DFT results

[PET-OMat-S (machine-learned potential)] Ti5Cu (Cmmm): formation energy = 0.01 eV per atom